Computed values

CuBS2 in I-42d, I substituting for S, 1 in 16
functional: MS2
remark: doubtful: it includes the strain energy of another functional's geometry
substitution energy: 3.44 eV

Al10 In1 N12 Y1 in P-1, triclinic
functional: PBEsol
remark: doubtful: it includes the strain energy of another functional's geometry
E_f: -1.33 eV/atom

N5 Sc4 Y1 in Immm, orthorhombic, (010) surface, 6.9 Å film
functional: PBE
calculated min. direct gap: 0.191 eV

Ag2 Br1 Cl4 Cu3 in R3m, rhombohedral, (11-20) surface, 7.9 Å film
functional: PBE
calculated E_gap: 1.23 eV

Al1 Ga1 P1 Sb1 in R3m, rhombohedral, (11-20) surface, 4.1 Å film
functional: HSE06@PBE
electron affinity: 3.42 eV

aluminum antimonide in F-43m, cubic, (110) surface, 6.5 Å film
functional: r2SCAN
mean NN distance: 2.666 Å
slab thickness between the outermost nuclei: 4.870 Å
smallest interatomic separation: 2.654 Å

B2NP, (11-20) film, about 7 Å thick (on the ordered crystal's own axes), with As for the outermost P
functional: r2SCAN+D4
E_vac − E_VBM: 5.01 eV

Ni1 Pt1 Si1 in F-43m, cubic
functional: PBEsol
frequency of the lowest Γ-point optical mode (negative values denote imaginary frequencies): 209.0 cm⁻¹